Calculated properties

HSE06 gives CuVS2 in P63/mmc a calculated VBM–CBM gap of 0.61 eV.
HSE06 gives Pd2ZrSn in Fm-3m a calculated VBM–CBM gap of 0.00 eV.
r2SCAN+rVV10 gives BaLa2S4 in Pnma an average atomic basin volume of barium from Bader analysis of 26.5 Å3, an average atomic basin volume of lanthanum from Bader analysis of 21.3 Å3 and an average atomic basin volume of sulfur from Bader analysis of 31.2 Å3.
r2SCAN+U predicts that BiCrBO<sub>5</sub> in #15 has a calculated VBM–CBM gap of 0.00 eV.
r2SCAN predicts that Ti4Fe in I4/mmm has a d<sub>NN</sub>(Ti–Fe) of 2.55 angstrom and a NN Ti–Ti separation of 2.84 angstrom.
r2SCAN+rVV10 predicts that Cs<sub>3</sub>OAt in #194 has a mean atomic volume of 40.3 Å³/atom.
r2SCAN+rVV10 predicts that SrCa<sub>8</sub>Bi<sub>6</sub> in #148 has a bulk modulus B of 31 GPa.
r2SCAN predicts that SrIr2Ge2 in I4/mmm (remark: metallic, and in good metals electrons carry most of the heat) has an electronic thermal conductivity from the Wiedemann–Franz law at 300 K of 41 W m-1 K-1, a ratio of bulk modulus to shear modulus of 1.44, a longitudinal acoustic velocity of 4.32 km s⁻¹, a transverse acoustic velocity of 2.59 km s⁻¹, a Debye velocity of 2.87 km s⁻¹, a θ<sub>Debye</sub> of 320 K and a κ<sub>L</sub>,min of 0.74 W m-1 K-1.
r2SCAN gives CaPb3 in Pm-3m a perceptual lightness L* of 92, a CIELAB a* of 1, a colour coordinate b* of 1 and a chroma C* of 2.
r2SCAN predicts that La2MnIr4As3 in P-4m2 has a mean atomic volume of 18.5 Å³/atom.
r2SCAN gives gadolinium-155 Mössbauer spectra of GdCuS<sub>2</sub> in #14 an isomer shift δ at the Gd site referred to a source embedded in SmPd<sub>3</sub> of 0.59 mm/s, a Gd quadrupole coupling constant of -4.44 mm/s, a principal EFG component V<sub>zz</sub> at the Gd site of -10.1 ×10²¹ V/m² and an EFG asymmetry parameter η at the Gd site of 0.36.
r2SCAN predicts that U<sub>2</sub>RuPt<sub>3</sub>Si<sub>4</sub> in #115 has an enthalpy of formation of -0.95 eV per atom.
r2SCAN gives V<sub>3</sub>WMn<sub>4</sub> in #47 a C11 of 209 GPa, a C12 of 58.1 GPa, a C13 of 54.5 GPa, a C22 of 215 GPa, a C23 of 38.5 GPa and a C33 of 211 GPa.
r2SCAN gives Hf3Fe2Pd in P4/mmm an imaginary part of the interband dielectric function at 3 eV of 14 and an imaginary part of the interband dielectric function at 5 eV of 11.
r2SCAN + SOC predicts that C3H4CdIN3S in P21/c has a SOC-induced valence-band spin splitting of 0.00 meV, a valence-band spin-splitting constant of 0.00 eV Å, a conduction-band spin splitting of 0.00 meV and a spin-splitting coefficient α<sub>CB</sub> of 0.00 eV Å.
r2SCAN gives Sr<sub>2</sub>IrInN in #123 a reflectance dip wavelength of 460 nm and a reflectance R(λ<sub>dip</sub>) of 42 %.
r2SCAN+U+rVV10 predicts that CsNiI<sub>3</sub> in #194 has an average atomic basin volume of cesium from Bader analysis of 39.4 Å3, an average atomic basin volume of nickel from Bader analysis of 12.4 Å3 and an average atomic basin volume of iodine from Bader analysis of 44.4 Å3.
r2SCAN+rVV10 predicts that LiBrF<sub>6</sub> in #12 has a magnitude of the Br quadrupole coupling constant of 34.8 MHz and a maximum bromine nuclear quadrupole resonance (NQR) frequency of 17.8 MHz.
HSE06 predicts that C<sub>12</sub>H<sub>10</sub>CuN<sub>6</sub>O<sub>3</sub> in #2 has a calculated VBM–CBM gap of 2.92 eV.
r2SCAN gives CaAu<sub>5</sub>Ga<sub>2</sub> in #71 a bare conduction-electron plasma energy E<sub>p</sub> of 5.67 eV, a lowest bare plasma energy over all polarisations of 5.41 eV, a lowest plasmon frequency of 11.53 eV, a LSPR quality factor −ε′/ε″ (λ = 633 nm) of 0.84, a solar absorptance of an opaque sample of 28 % and a visible light transmittance of a 10 nm film of 27 %.
r2SCAN gives Pd<sub>4</sub>CuInP in #123 an enthalpy of formation of -0.47 eV per atom.
r2SCAN gives Pd<sub>8</sub>In<sub>2</sub>S in #71 a mean imaginary part of the interband dielectric function from 800 to 2500 nm of 33.
r2SCAN shifted to the HSE06 gap predicts that MgInGaS<sub>4</sub> in #82 has an ordinary-ray index of refraction at a wavelength of 589 nm of 2.34 and an index of refraction along c at a wavelength of 589 nm of 2.35.
r2SCAN+rVV10 gives Cs<sub>3</sub>Ag<sub>2</sub>CdBr<sub>9</sub> in #164 an imaginary part of the interband dielectric function at 3 eV of 0.25 and an imaginary part of the interband dielectric function at 5 eV of 0.79.
r2SCAN shifted to the HSE06 gap predicts that LaAgOS in P4bm has a refractive index extrapolated to infinite wavelength of 2.45, an electronic contribution to the dielectric constant of 6.02, an index of refraction n for 589 nm light of 2.60, a double refraction at long wavelengths of 0.014, a refractive-index anisotropy at 589 nm of 0.019 and a direct absorption onset at α = 1 μm⁻¹ of 2.76 eV.
r2SCAN+rVV10 gives Ag<sub>2</sub>TcCl<sub>4</sub>F<sub>2</sub> in #12 a magnetic moment of 0.00 μ_B/atom.
r2SCAN gives LaCu<sub>9</sub>Ag<sub>2</sub> in #166 a principal EFG component V<sub>zz</sub> at the La site of 2.31 ×10²¹ V/m², an EFG asymmetry parameter η at the La site of 0.00, a magnitude of the La quadrupole coupling constant of 11.5 MHz, a maximum lanthanum nuclear quadrupole resonance (NQR) frequency of 2.47 MHz, a principal EFG component V<sub>zz</sub> at the Ag site of 1.03 ×10²¹ V/m² and an EFG asymmetry parameter η at the Ag site of 0.00.
r2SCAN predicts that Ta<sub>2</sub>NbC<sub>2</sub> in #15 has an average atomic basin volume of tantalum from Bader analysis of 14.4 Å3, an average atomic basin volume of niobium from Bader analysis of 13.4 Å3 and an average atomic basin volume of carbon from Bader analysis of 11.3 Å3.
r2SCAN gives Hf2Nb2Ru in I4/mmm an imaginary part of the interband dielectric function at 3 eV of 18 and an imaginary part of the interband dielectric function at 5 eV of 15.
r2SCAN predicts that TaNi<sub>4</sub>Ga<sub>3</sub> in #166 has a Drude plasma energy ħΩ_p of 4.05 eV, an rms band velocity at the Fermi level of 3.82 ×10⁵ m/s, a bulk resistivity × electron mean free path of 12.3 ×10⁻¹⁶ Ω m², a smallest principal plasma frequency of 4.02 eV, a maximum plasma frequency of 4.10 eV and a ρ<sub>0λ</sub> along the best axis of 11.2 ×10⁻¹⁶ Ω m².
r2SCAN gives La3Ni2Ge7 in Cmmm a Bader partial charge averaged over La sites of 1.46 e, a Bader partial charge averaged over Ni sites of -0.42 e and a Bader partial charge averaged over Ge sites of -0.50 e.
r2SCAN predicts that HgCr(SeO<sub>4</sub>)<sub>2</sub> in #12 has a CBM effective mass of 3.00 m_e.